## La3Pt9ZnB2 in P-3m1, C_B center, 1 in 4
r2SCAN+SOC results
remark: doubtful: it includes the strain energy of another functional's geometry
energy of substitution: 2.1 eV

## barium zirconate in I4/mcm, Co_Zr center, 1 in 6
r²SCAN results
energy of substitution: 9.4 eV

## Heusler FeCo2Ge, Pb_Fe center, 1 in 8
PET-OMat-S (machine-learned potential) results
energy of substitution: 3.0 eV

## Pb3O4 in Pbam, Br substituting for Pb (site 2 of 2), 1 in 12
r2SCAN+rVV10 results
remark: doubtful: it includes the strain energy of another functional's geometry
energy of substitution: 3.5 eV

## Ag3AuSe2 in I4132, Pb_Au center, 1 in 4
optB86b-vdW results
remark: doubtful: it includes the strain energy of another functional's geometry
energy of substitution: 0.7 eV

## ScZr3Zn8 in P3m1, Hf_Zr center (next to 12 Zn and 4 Zr), 1 in 9
PBEsol results
energy of substitution: 0.2 eV

## TiWSi in Pnma, Nb_Ti center, 1 in 8
PBEsol results
energy of substitution: 0.4 eV

## LiMgH3 in R-3, Co substituting for Li, 1 in 8
r²SCAN results
energy of substitution: 1.5 eV

## Ba2AgO6I in R-3, Br_I center, 1 in 4
HSE06 results
remark: doubtful: it includes the strain energy of another functional's geometry
energy of substitution: 4.6 eV

## MgZn2Te3 in Cc, Se_Te center (site 3 of 3), 1 in 18
PBEsol+D3(BJ) results
remark: doubtful: it includes the strain energy of another functional's geometry
energy of substitution: -0.6 eV

## K2H2VOF5 in C2/c, Ti substituting for V, 1 in 4
PBEsol results
energy of substitution: -2.0 eV

## Mg2Cd4Se3Te3 in Cm, Sb substituting for Mg (next to 3 Se and 1 Te), 1 in 6
HSE06 results
energy of substitution: 3.7 eV